Calculated properties

Formula & Space group & Case & Method & Remark & Result \\
\hline
O₂Si-back-bonded Si dangling bond near the SiO$_2$/Si(110) interface & - & 1.4 Å into the amorphous SiO2 from interface 1, total charge 0, reaction: Si-H + NH3 → Si-NH2 + H2 & HSE06 & one path at one site in one model; an end point may not be fully relaxed; more than one step, with one saddle converged; the path dips below its start; not checked against measurements & forward barrier 0.85 eV \\
an N vacancy with added H near the interface of Si3N4 on the polar faces of GaN & - & 1.2 Å into the amorphous Si3N4 from interface 1, the Ga face, (0001), of GaN against Si3N4 & HISS & one site in one model; the passivant doesn't stay bonded at the defect; not checked against measurements & passivation reaction energy (negative if exothermic) exchanging atoms with H2 molecules (Fermi level at mid-gap of GaN) -0.60 eV \\
amorphous In-Ga oxide (In:Ga = 1:2) & - & O atom (bonded to 1 In and 2 Ga at 1.88 to 2.06 Å), defect-free, quenched sample 8 & r2SCAN & such values missed their lab check; a learned potential made the glass & quadrupole coupling C_Q of ¹⁷O 5.73 MHz; field-gradient asymmetry η 0.42 \\
hexagonal niobium diboride (NbB$_2$) & P6/mmm, No. 191 & added Au atom, in a B site, the original B pushed off it & r2SCAN & - & magnetic moment of Au 0 μB; relaxation volume 27.5 Å³; shortest Au-B distance 2.05 Å; shortest Au-Nb distance 2.63 Å \\
aqueous oxidation of the Si-B bond of Si(OH)3-BH3⁻ (a cluster model of boron-doped silicon) by HO2⁻ & - & with 3 more explicit water molecules and 1 mol dm⁻³ etchant, oxidation in more than one step, not the most favourable route found & ωB97M-V/C-PCM//B3LYP-D4 & this method missed its lab check; continuum solvation is poor at so high a charge & Gibbs energy barrier at 25 °C (largest rise from the reactants or any minimum reached first) 94.4 kJ/mol \\
4H-SiC(0001) surface with each topmost Si atom terminated by one H atom & - & etch step (*C)3Si• + CH3Cl(g) → (*C)3SiCl + CH3(g) (the dangling bond taking Cl from CH3Cl), computational cell spanning 0.98 nm² in the surface plane & r²SCAN+rVV10 & on the hexagonally stacked one of this polytype's two terraces & highest occupied level of the slab (after the step, with any gaseous product gone, relative to vacuum) -6.28 eV; lowest unoccupied level of the slab (after the step, with any gaseous product gone, relative to vacuum) -3.46 eV; change in the cell's outward dipole (after the step, with any gaseous product gone, from the surface before the step) -0.08 e Å \\
wurtzite aluminum nitride & P6$_3$mc, No. 186 & Y–H complex (Y$_{\mathrm{Al}}$–H$_{\mathrm{i}}$), charge +1, Cs symmetry, local vibrational mode: the 3rd highest of 4, a bend or wag of H across its bond to N & r2SCAN & - & share of the mode's kinetic energy (on the defect's H) 0.78; share of the mode's kinetic energy (on an N 1.02 Å from the defect's H) 0.03; angle of the motion from the c axis (for the defect's H) 89 degrees \\
sublimation 1/3 Cu3(C5BrF6N2)3(s) → CuBrC5F6N2(g) (C5BrF6N2 has SMILES FC(F)(F)c1n[n-]c(C(F)(F)F)c1Br) & - & P21/c molecular crystal, primitive cell of 8 formula units, disorder represented by an ordered model & rev-vdW-DF2 & this method missed its lab check on differences between like compounds; this functional's sublimation energies depend on the pseudopotentials & static sublimation energy (no vibrations) 300.8 kJ/mol; sublimation enthalpy at 298 K (estimated as the static energy minus 2RT) 295.8 kJ/mol \\
an O vacancy holding one H in amorphous In-Hf-Zn oxide (In:Hf:Zn = 3:1:2) & - & charge +1, with H bonded to In at 1.92 Å, Hf at 2.16 Å, and 2.52 Å from the nearest O & r2SCAN & a learned potential made the glass; this method's wavenumbers just missed their lab check & highest harmonic wavenumber of H 1230 cm-1; Bader charge of H -0.54 e \\
N$_2$O* dissociation to NO* + N* on PF$_3$/Rh(111) with 3.0 PF$_3$ species/nm² & - & 1.01 nm² of surface per periodic cell & rev-vdW-DF2 & the saddle is mainly another motion than the bond's breaking & N-N distance in the transition state (breaking bond) 1.86 Å; magnitude of the transition state's imaginary frequency (rigid slab) 30 cm-1; net Bader charge on the adsorbate in the transition state -0.52 e; zero-point correction to the forward barrier -0.06 eV \\
Ga-Zn-O in the amorphous phase (Ga:Zn at. ratio 1:1) & - & Zn atom (bonded to 4 O and 1 H; to 4 O without the defect; 1.77 Å from the defect) at an O vacancy with one H 2.5 Å away (charge -1; as H on metal; the missing O was bonded to 1 Ga and 2 Zn; the metals nearest to the vacant site are Ga at 1.6 Å, Zn at 1.7 Å, Zn at 2.2 Å, Ga at 2.9 Å and Ga at 3.3 Å) & LAK on r²SCAN geometries & such values missed their lab check; a learned potential made the glass; metals trap two of the electrons & quadrupole coupling C_Q of ⁶⁷Zn 7.3 MHz \\
the gas-phase abstraction PtCl2(CO)2 + GeH3 → PtCl(CO)2 + GeH3Cl & - & - & transition-state theory with Eckart tunneling on ωB97M-V//ωB97X-D3(BJ) & not checked against measurements; overstated, as the saddle lies below the reactants; strong spin-orbit coupling is left out & log10 of the reaction probability per collision (100 °C, high-pressure limit) -0.7; log10 of the reaction probability per collision (200 °C, high-pressure limit) -1.4; log10 of the reaction probability per collision (300 °C, high-pressure limit) -1.8; log10 of the reaction probability per collision (400 °C, high-pressure limit) -2.2 \\
amorphous In-Ga-Zn oxide (In:Ga:Zn = 1:4:1) & - & Ga atom (bonded to 5 O; 2.55 Å from the defect) at interstitial H (charge +1; as a hydroxyl; nearest metals Zn at 2.5 Å, Ga at 2.6 Å, In at 2.6 Å, Ga at 2.8 Å and Ga at 2.8 Å) & HSE06 on r²SCAN geometries & such values missed their lab check; a learned potential made the glass; includes a lasting rearrangement of the glass & quadrupole coupling C_Q of ⁷¹Ga 25.9 MHz \\
rutile TiO2 with 1 Ga for Ti and 1 Cl for O in 16 formula units & - & lowest arrangement found, stress-free, space group Cm, the ideal rutile cell's axes a ≤ b & PBEsol on r²SCAN+rVV10 geometries & this method missed its lab check; the rutile cell can't hold a distortion that may lower it & optical permittivity along a 6.70; optical permittivity along b 6.70; optical permittivity along c 8.15 \\
Si vacancy near the interface of a SiO$_2$ layer on 4H-SiC(1$\bar{1}$00) & - & 4H-SiC region, 3.8 Å from interface no. 2, 4 C in the site's first coordination shell & HSE06 & one site in one model & net spin moment (charge state -4) 0.00 μB; shortest distance across the vacancy, C-C (charge state -4) 3.38 Å \\
amorphous LaAlO3 & - & reaction La-O + CH3OH → La-OCH3 + H-O of one molecule with one La-O bond, at one 2.33 Å bond picked as typical, with the attacked La bonded to 7 O, and the leaving O to 1 Al and 2 La at angles of 98° and 131° to the bond & r²SCAN on r²SCAN+rVV10 geometries & the same calculation in r2SCAN+rVV10 missed its lab check on reaction energies; a learned potential made the glass; other bonds change too; the search is unsure in glasses with a metal; the attacked bond doesn't fully break; includes a lasting rearrangement of the glass & reaction energy (from the free gas and the empty glass, negative if favourable) 1.62 eV \\
gas-phase Al(CH$_3$CH(CH$_3$)O)(CH$_3$)Cl + HCl → Al(CH$_3$CH(CH$_3$)O)Cl$_2$ + CH$_4$ & - & - & transition-state theory with Eckart tunneling on CCSD(T)//ωB97X-D3(BJ) & the same calculation in ωB97M-V missed its lab check on rates & log10 of the rate constant in cm³ molecule⁻¹ s⁻¹ (100 °C, high-pressure limit) -17.0; log10 of the rate constant in cm³ molecule⁻¹ s⁻¹ (200 °C, high-pressure limit) -16.3; log10 of the rate constant in cm³ molecule⁻¹ s⁻¹ (300 °C, high-pressure limit) -15.7; log10 of the rate constant in cm³ molecule⁻¹ s⁻¹ (400 °C, high-pressure limit) -15.3 \\
dangling orbital on indium coordinated by two P and one O in the vicinity of the interface that Al$_2$O$_3$ forms with the In-terminated (001) surface of InP & - & 0.4 Å into the InP from interface 2, the lower cation-terminated (001) face of InP against Al2O3, total charge +1, reaction: In-H + H in a bond of the channel → bare In + H2 & HISS + transition-state theory with a kT/h prefactor & one path at one site in one model; the bonds that change differ from those named; the reactants have a lower arrangement; not checked against measurements & log10 of the zero-point-corrected forward rate per second (at 125 °C) 4.1; log10 of the zero-point-corrected forward rate per second (at 400 °C) 7.9 \\
an antiparallel bilayer of CdI2 with its upper layer shifted 1/6 of the cell's long diagonal from AbC CbA stacking & - & sites lettered from the bottom, anions in capitals, AbC AcB is at 1/3 & r²SCAN+rVV10 & not checked against measurements & energy relative to AbC AcB stacking 46.80 meV per unit cell; interlayer spacing between the facing atomic planes 3.915 Å; electrostatic potential step (vacuum above minus below) 0.8 mV \\
hexagonal La2O3 & P-3m1 & Sr on La's site next to Zr on La's site, charge 0, atom: O with 1 Zr at 2.07 Å, 2 La at 2.38 Å and 1 Sr at 2.45 Å, 2.1 Å from the defect & r2SCAN & - & Bader charge of O (ground state) -1.36 e; change in the Bader charge of O (from the perfect crystal) 0.00 e \\
cubic iridium (Ir) & Fm$\bar{3}$m, No. 225 & H-N pair (interstitial H and interstitial N), periodic simulation cell of 108 sites & r2SCAN & not checked against measurements & binding energy (of the most stable configuration found, positive if they attract) 0.074 eV \\
monoclinic HfO$_2$(001) after amination, with bridge-bonded NH$_2$ at 3.8 nm⁻² and bridge-bonded OH at 3.8 nm⁻² & - & surface Hf atom (bonded to 5 O and N, and to As of the adsorbate; 1.3 Å below the adsorbate-free surface's top heavy atom) beside intact adsorbed AsH3, 0.95 nm⁻² coverage & PBEsol ΔSCF on r²SCAN+rVV10 geometries & its lab check passed, but had no case like this; the surface is metastable, as it has a lower form; less sure for a transition metal in a compound & core-level Hf 4f7/2 binding-energy shift (relative to the substrate's own line) -0.21 eV \\
hexagonal gallium(III) nitride & - & Sc–vacancy complex (Sc$_{\mathrm{Ga}}$–V$_{\mathrm{Ga}}$), most stable geometry for each charge state & HSE06 & the spin is unsure; not checked against measurements & transition level above valence band (0/-1) 1.33 eV; pressure coefficient of the transition level's height above the valence band (0/-1) -4 meV/GPa; pressure coefficient of the transition level's depth below the conduction band (0/-1) 42 meV/GPa \\
α-cristobalite SiO$_2$(101) with 4.9 single Si-OH groups per nm² & - & reaction O-SbCl2* + Sb(SiMe3)3 → O-SbCl(Sb(SiMe3)2)* + SiMe3Cl (ligand swap with a co-reactant; following O-H* + SbCl3 → O-SbCl2* + HCl; the grafted Sb is bonded to one O of the surface), cell cross-section 1.63 nm² parallel to the surface & r²SCAN+rVV10 & not checked against measurements & adsorption energy before reaction (negative if bound) -1.08 eV; reaction energy (from the separated reactants to the separated products) -1.01 eV; reaction energy (from the separated reactants to the adsorbed products, before desorption) -1.68 eV; desorption energy of the gaseous product 0.67 eV \\